Calculated properties

Ga2Co3Fe3 [Pmmm, no. 47] was studied in OFR2, where its magnetization M equals 1.4 μ_B/atom.
Within r²SCAN, FeRh7 [Fm-3m] is found to have a magnetization M of 0.0 μ_B/atom.
SiAsSe3 [R-3, no. 148] was studied in r2SCAN+rVV10, where its magnetization M equals 0.0 μ_B/atom.
Within r²SCAN, NiGeO3 [R-3, no. 148] is found to have a magnetization M of 0.0 μ_B/atom.
Within revTPSS, PtIn2 [Fm-3m] is found to have a magnetization M of 0.0 μ_B/atom.
Within r²SCAN, Al2ScCON [R3m, no. 160] is found to have a magnetization M of 0.0 μ_B/atom.
AlCu4Ti [P3m1, no. 156] was studied in r²SCAN, where its magnetization M equals 0.0 μ_B/atom.
Within r²SCAN, potassium metaphosphate [Pnma, no. 62] is found to have a magnetization M of 0.0 μ_B/atom.
Within r²SCAN, RhPrGe3 [I4mm, no. 107] (remark: 4f moments left out) is found to have a magnetization M of 0.0 μ_B/atom.
Within r2SCAN+rVV10, Rb2TeS4 [C2/m, no. 12] is found to have a magnetization M of 0.0 μ_B/atom.
Within r2SCAN+rVV10, Sc4SbTe3 [I4/mmm] is found to have a magnetization M of 0.0 μ_B/atom.
CdNiLa [P-62m, no. 189] was studied in r²SCAN, where its magnetization M equals 0.0 μ_B/atom.
Pd2Pr3Ge3 [Cmcm, no. 63] was studied in r²SCAN (remark: 4f moments left out), where its magnetization M equals 0.0 μ_B/atom.
Within r2SCAN+rVV10, Ra2GeS4 [Pnma] is found to have a magnetization M of 0.0 μ_B/atom.
Within r2SCAN+rVV10, ZnMg2P2 [P3m1, no. 156] is found to have a magnetization M of 0.0 μ_B/atom.
β-lithium metatitanate was studied in r²SCAN, where its magnetization M equals 0.0 μ_B/atom.
AuSrP [P6_3/mmc, no. 194] was studied in r²SCAN, where its magnetization M equals 0.0 μ_B/atom.
Pt4NaSi3 [P4/mmm, no. 123] was studied in r²SCAN, where its magnetization M equals 0.0 μ_B/atom.
Within r²SCAN, CaSrLiGe3 [Fmmm, no. 69] is found to have a magnetization M of 0.0 μ_B/atom.
Nb2Se2S [P21/m] was studied in r²SCAN, where its magnetization M equals 0.0 μ_B/atom.
Within r2SCAN+rVV10, CuYBaTe3 [Cmcm, no. 63] is found to have a magnetization M of 0.0 μ_B/atom.
Within r²SCAN, PbCu2Se2S [Cmc21] is found to have a magnetization M of 0.0 μ_B/atom.
Pd2CeGe2 [I4/mmm, no. 139] was studied in r²SCAN, where its magnetization M equals 0.0 μ_B/atom.
CeFe2H6 [Cmmm] was studied in r²SCAN (remark: the magnetic order is undecided), where its magnetization M equals 0.6 μ_B/atom.